DFT results

RhZn2In (I-4m2, No. 119) by DFT (PBEsol) => density of states within about 0.2 eV of the Fermi energy 0.310 states/eV per atom, average Fermi velocity 6.737 10⁵ m/s, modulus of rigidity (Hill average) 53.10 GPa, modulus of elasticity (Hill average) 141.1 GPa, elastic stiffness constant C11 179.1 GPa, elastic stiffness constant C12 142.3 GPa